Simulation summary

At the PBEsol level, Pb_Al in barium aluminum tantalum oxide (Ba2AlTaO6) (P4/mmm, no. 123) (1 out of 4) (remark: doubtful: the moment doesn't fit the electron count, so bands are partly filled on this k-mesh) shows a total spin magnetic moment of the cell of 0.835 Bohr magnetons and a largest on-site spin moment of 0.188 Bohr magnetons.
At the PBE level, a neutral N interstitial in β-Si3N4 (P63/m) (28-atom cell) shows a total spin magnetic moment of the cell of 1 Bohr magnetons and a largest on-site spin moment of 0.202 Bohr magnetons.
At the PBEsol level, a neutral Ga vacancy in GaAl3N4 (P3m1) (under +3% of biaxial strain in the (0001) plane, 32-atom cell) (remark: doubtful: the moment doesn't fit the electron count, so bands are partly filled on this k-mesh) shows a total spin magnetic moment of the cell of 2.121 Bohr magnetons and a largest on-site spin moment of 0.441 Bohr magnetons.
At the r²SCAN level, Ta_Os in marcasite-type OsSb2 (1 out of 8) shows a total spin magnetic moment of the cell of 1 Bohr magnetons and a largest on-site spin moment of 0.493 Bohr magnetons.
At the PBE level, C substituting for N (site 6 of 8) in Sn2GeSi3N8 (Pm) (6.25% C) shows a total spin magnetic moment of the cell of 1 Bohr magnetons and a largest on-site spin moment of 0.441 Bohr magnetons.
According to r²SCAN+rVV10, P substituting for Si (site 3 of 4) in SnSi4C5 (R3m) (1 in 16) (remark: doubtful) has a total spin magnetic moment of the cell of 0.116 Bohr magnetons and a largest on-site spin moment of 0.002 Bohr magnetons.
According to r²SCAN, Va_Ta^{0} (site 1 of 2) in lutetium scandium tantalum oxide (LuScTa2O8) (C2, no. 5) (supercell size: 24 atoms) has a total spin magnetic moment of the cell of 5 Bohr magnetons and a largest on-site spin moment of 1.111 Bohr magnetons.
According to LAK, Va_Si^{0} (site 2 of 2) in Si2SnGeO8 (Cmm2, no. 35) (supercell size: 24 atoms) has a total spin magnetic moment of the cell of 4 Bohr magnetons and a largest on-site spin moment of 0.558 Bohr magnetons.
At the PBE+D3(BJ) level, I_Te^{0} in BiTeI (P3m1, no. 156) (supercell size: 27 atoms) (remark: doubtful) shows a total spin magnetic moment of the cell of 0.036 Bohr magnetons and a largest on-site spin moment of 0.003 Bohr magnetons.
At the PBE+D3(BJ) level, Va_Al^{0} (next to 2 As and 2 P) in Al4PAs3 (Amm2, no. 38) (supercell size: 32 atoms) (remark: doubtful) shows a total spin magnetic moment of the cell of 0.437 Bohr magnetons and a largest on-site spin moment of 0.064 Bohr magnetons.
At the PW91 level, Va_Ge^{0} in rutile GeO2 (supercell size: 24 atoms) (remark: doubtful: the moment doesn't fit the electron count, so bands are partly filled on this k-mesh) shows a total spin magnetic moment of the cell of 3.705 Bohr magnetons and a largest on-site spin moment of 0.361 Bohr magnetons.
According to r²SCAN, Li_Ta^{0} in ferroelectric LiTaO3 (supercell size: 40 atoms) has a total spin magnetic moment of the cell of 4 Bohr magnetons and a largest on-site spin moment of 0.784 Bohr magnetons.
At the PBE level, Sb_Si (site 5 of 6) in Si3CGe2 (P3m1, no. 156) (5.56% Sb doping) (remark: doubtful) shows a total spin magnetic moment of the cell of 0.338 Bohr magnetons and a largest on-site spin moment of 0.052 Bohr magnetons.
According to LAK, Bi_Te (site 3 of 3) in Zn4SeTe3 (R3m, no. 160) (1 out of 12) (remark: doubtful: the moment doesn't fit the electron count, so bands are partly filled on this k-mesh) has a total spin magnetic moment of the cell of 0.778 Bohr magnetons and a largest on-site spin moment of 0.346 Bohr magnetons.
According to PBE, B_C (next to 1 Si and 3 Ti) in TiSiC2 (R3m, no. 160) (1 out of 14) (remark: doubtful) has a total spin magnetic moment of the cell of 1 Bohr magnetons.
At the PBEsol level, Zn_Ga in scandium indium gallium oxide (Sc2InGaO6) (R3, no. 146) (1 out of 4) shows a total spin magnetic moment of the cell of 1 Bohr magnetons and a largest on-site spin moment of 0.109 Bohr magnetons.
At the LDA level, vanadium at the Ti position in barium titanium oxide (BaTiO3) (Pm-3m, no. 221) (25% V doping) (remark: doubtful: the moment doesn't fit the electron count, so bands are partly filled on this k-mesh) shows a total spin magnetic moment of the cell of 0.624 Bohr magnetons and a largest on-site spin moment of 0.399 Bohr magnetons.
At the r²SCAN level, Pb_Bi (7-fold site) in manganese bismuth selenide (MnBi2Se4) (P-1, no. 2) (1 out of 8) (remark: not the ground state) shows a total spin magnetic moment of the cell of 19 Bohr magnetons and a largest on-site spin moment of 4.371 Bohr magnetons.
According to LDA, Br_S in HfSSe (P3m1, no. 156) (1 out of 9) (remark: doubtful) has a total spin magnetic moment of the cell of 0.001 Bohr magnetons and a largest on-site spin moment of 0.000 Bohr magnetons.
At the LDA level, Zn_Al in cesium aluminum oxide (CsAlO2) (Fd-3m, no. 227) (1 out of 8) shows a total spin magnetic moment of the cell of 0.999 Bohr magnetons and a largest on-site spin moment of 0.142 Bohr magnetons.
According to PBEsol, Va_Ge^{0} in GeSnO4 (Cmmm, no. 65) (supercell size: 24 atoms) has a total spin magnetic moment of the cell of 3.991 Bohr magnetons and a largest on-site spin moment of 0.345 Bohr magnetons.
At the PBEsol+D3 level, Cu_Ga^{0} in copper gallium aluminum sulfide (Cu2GaAlS4) (I-4, no. 82) (supercell size: 32 atoms) (remark: doubtful) shows a total spin magnetic moment of the cell of 0.152 Bohr magnetons and a largest on-site spin moment of 0.015 Bohr magnetons.
According to rSCAN, Va_As^{0} (site 1 of 4) in gallium aluminum arsenide (GaAl5As6) (Pmm2, no. 25) (supercell size: 24 atoms) (remark: doubtful: the moment doesn't fit the electron count, so bands are partly filled on this k-mesh) has a total spin magnetic moment of the cell of 0.889 Bohr magnetons and a largest on-site spin moment of 0.083 Bohr magnetons.
At the PBEsol level, Pb substituting for Al in MgInAlO4 (R3m) (1 in 4) (remark: doubtful) shows a total spin magnetic moment of the cell of 0.120 Bohr magnetons and a largest on-site spin moment of 0.017 Bohr magnetons.
At the r²SCAN level, P_O (next to 1 Cd and 3 Zn) in cadmium zinc oxide (CdZnO2) (R3m, no. 160) (7.14% P doping) (remark: doubtful) shows a total spin magnetic moment of the cell of 1 Bohr magnetons.
According to PBE, N_O (site 1 of 4) in magnesium zinc oxide (MgZn3O4) (P3m1, no. 156) (1 out of 16) (remark: doubtful: the moment doesn't fit the electron count, so bands are partly filled on this k-mesh) has a total spin magnetic moment of the cell of 0.750 Bohr magnetons and a largest on-site spin moment of 0.289 Bohr magnetons.
At the PBEsol level, Va_Al^{0} (4-fold site) in gallium aluminum oxide (GaAlO3) (Cm, no. 8) (supercell size: 30 atoms) shows a total spin magnetic moment of the cell of 3 Bohr magnetons and a largest on-site spin moment of 0.622 Bohr magnetons.
According to PBEsol, a neutral As vacancy in Al2AsSb (P3m1) (36-atom cell) (remark: doubtful) has a total spin magnetic moment of the cell of 0.411 Bohr magnetons and a largest on-site spin moment of 0.013 Bohr magnetons.
At the LDA level, Al_Pt (next to 6 Se) in PtSSe (P3m1, no. 156) (1 out of 8) (remark: doubtful) shows a total spin magnetic moment of the cell of 0.000 Bohr magnetons and a largest on-site spin moment of 0.000 Bohr magnetons.
At the r²SCAN+D3(BJ)-ATM level, Bi substituting for Te (next to 3 W) in WMoSe2Te2 (P3m1) (1 in 8) (remark: doubtful: the moment doesn't fit the electron count, so bands are partly filled on this k-mesh) shows a total spin magnetic moment of the cell of 0.845 Bohr magnetons and a largest on-site spin moment of 0.085 Bohr magnetons.
At the r²SCAN level, Va_Pb^{0} in a sheet of lead oxide (PbO) (supercell size: 36 atoms) shows a total spin magnetic moment of the cell of 2 Bohr magnetons and a largest on-site spin moment of 0.134 Bohr magnetons.
According to rSCAN, Al_i^{0} in aluminum gallium phosphide (Al2GaP3) (P3m1, no. 156) (supercell size: 24 atoms) (remark: doubtful) has a total spin magnetic moment of the cell of 0.462 Bohr magnetons and a largest on-site spin moment of 0.034 Bohr magnetons.